First-principles data

(010) GeLi₄S₆Si surface (#8), 5.9 Å film / PBE+D3 (remark: doubtful: it includes the strain energy of another functional's geometry) / E_surf 0.4 J m-2
(100) N₄Nb₃Ta surface (#44), 4.4 Å film / r²SCAN (remark: doubtful: it includes the strain energy of another functional's geometry) / E_surf 2.8 J m-2
(0001) hexagonal close-packed nickel surface, 10.2 Å film / ADP (force field) / E_surf 1.9 J m-2 [experiment: Ni (Fm-3m): mean surface energy 2.28 J/m² (crystal-vapor)]
(100) MoW surface (#65), 9.4 Å film / PBEsol / E_surf 4.0 J m-2
NiAs-type MnSb (P63/mmc), (10-10) surface, 7.1 Å film / PBEsol (remark: doubtful: it includes the strain energy of another functional's geometry) / E_surf 1.1 J m-2
NiAs-type CrSb (P63/mmc), (11-20) surface, 8.0 Å film / r²SCAN (remark: doubtful: it includes the strain energy of another functional's geometry) / E_surf 1.1 J m-2
rutile HfO2 (P42/mnm), (001) surface, 8.0 Å film / LDA (remark: doubtful: it includes the strain energy of another functional's geometry) / E_surf 2.5 J m-2
(100) rutile germanium dioxide surface (#136), 4.4 Å film / rigid-ion Morse (force field) / E_surf 2.1 J m-2